Simulation summary

At the DFT-r2SCAN level, Al2Cu4TiSc [P4/mmm] shows a Sc 3d PDOS at E_F (states/eV/Sc atom) of 0.42, a Ti 3d PDOS at E_F (states/eV/Ti atom) of 0.65, a Cu 3d PDOS at E_F (states/eV/Cu atom) of 0.064 and an Al 3p PDOS at E_F (states/eV/Al atom) of 0.18.
At the DFT-r2SCAN level, CoCrV4 [P4/mmm] shows a density of states at the Fermi level of 0.75 per eV per atom.
At the DFT-r2SCAN level, Mg2Rb3H7 [I4/mmm] shows a nearest-neighbour bond length d(Mg–H) of 1.98 Å and a nearest-neighbour bond length d(Rb–H) of 2.90 Å.
At the DFT-r2SCAN level, Sc2TiInC [P4/mmm] shows an interband ε_2 at 0.5 eV of 14, an interband ε_2 at 0.75 eV of 4.2, an interband ε_2 at 1 eV of 7.7, an interband ε_2 at 1.25 eV of 14, an interband ε_2 at 1.5 eV of 18 and an interband ε_2 at 2 eV of 20.
According to r2SCAN+U, Y2NiAlO6 [P21/c] has an average QTAIM atomic volume of Y of 11.7 Å³, an average QTAIM atomic volume of Ni of 7.4 Å³, an average QTAIM atomic volume of Al of 3.1 Å³ and an average QTAIM atomic volume of O of 11.8 Å³.
At the DFT-r2SCAN level, Hf15SiO32 [P1] shows a C44 of 96.1 GPa, a C55 of 97.3 GPa, a C66 of 84.7 GPa, a C14 of -6.3 GPa, a C15 of 3.8 GPa and a C16 of -1.1 GPa.
According to DFT-r2SCAN, Ga3Ag3La [P21/m] has a hyperbolic spectral bandwidth Δ(ħω) of 0.00 eV and a mean imaginary part of the interband dielectric function from 800 to 2500 nm of 43.
According to r2SCAN+rVV10, CeLaSe3 [Pnma] has an average QTAIM atomic volume of La of 21.5 Å³, an average QTAIM atomic volume of Ce of 21.0 Å³ and an average QTAIM atomic volume of Se of 31.7 Å³.
According to DFT-r2SCAN, OsLi7O6 [P1] has a nearest-neighbour bond length d(Li–O) of 1.83 Å and a nearest-neighbour bond length d(Os–O) of 1.96 Å.
According to r2SCAN with spin–orbit coupling, Sc2Cs2Sb2O7 [P-3m1] has a spin-splitting energy ΔE (VB) of 0.00 meV, a linear spin-splitting coefficient for holes of 0.00 eV Å, a conduction-band spin splitting of 0.00 meV and a linear spin-splitting coefficient of the conduction band of 0.00 eV Å.
According to DFT-r2SCAN, SrLiPO4 [P61] has a mean Bader effective charge Q_B of Li of 0.90 e, a mean Bader effective charge Q_B of Sr of 1.69 e, a mean Bader effective charge Q_B of P of 3.86 e and a mean Bader effective charge Q_B of O of -1.61 e.
According to DFT-r2SCAN, IrYLa2Sr [P4/mmm] has an average QTAIM atomic volume of Sr of 29.7 Å³, an average QTAIM atomic volume of La of 37.2 Å³, an average QTAIM atomic volume of Y of 36.5 Å³ and an average QTAIM atomic volume of Ir of 44.1 Å³.
According to DFT-r2SCAN, La3Ru2Ga2 [P21/m] has a ΔE_f of -0.54 eV/atom.
According to r2SCAN+rVV10, C15H14BrCuN3O2 [P-1] has an effective mass of electrons along the crystallographic c axis of 36 m₀.
According to DFT-r2SCAN, ScLuO2 [R-3m] has a CIELAB lightness L* of 76, a CIE a* of -7, a CIELAB b* of 9 and a CIELAB chroma C* of 12.
At the DFT-r2SCAN level, CoSr2N2 [C2/m] shows a C11 of 108 GPa, a C12 of 38.1 GPa, a C13 of 15.5 GPa, a C22 of 163 GPa, a C23 of 43.3 GPa and a C33 of 135 GPa.